Calculated properties

PBE+U gives GdTlVO₄ (Pnma) a net magnetic moment μ of 1.14 μ_B/atom.

DFT (PBEsol) gives AgIr₃Ni₂ (P3m1) a net magnetic moment μ of 0.25 μ_B/atom.

DFT (PBEsol) predicts that Sc₂MnGeTe₅ (P3m1) has a net magnetic moment μ of 0.55 μ_B/atom.

revPBE gives CaMnO₃ (Pnma) (remark: not the ground state) a net magnetic moment μ of 0.60 μ_B/atom.